Compound & System & Method & Remark & Result \\
\hline
wurtzite GaN with B on 16.7% of the cation sites & stress-free, one quasi-random Ga40B8N48 cell, uniform polarization reversal through the layered hexagonal structure & r²SCAN+rVV10 & not checked against measurements & ferroelectric switching barrier 397.6 meV per formula unit; relative energy of the reversed state (initial state = 0, dopants not redistributed) 4.0 meV per formula unit \\
P6_3mc GaN with a substitutional S_N concentration of 6.1×10²⁰ cm⁻³ (1.39% of N sites) & regularly spaced neutral dopants, constrained to the pristine r2SCAN cell, no SO coupling & TASK on r²SCAN geometries & not checked against measurements & E$_F$ − E$_{CBM}$ 0.936 eV \\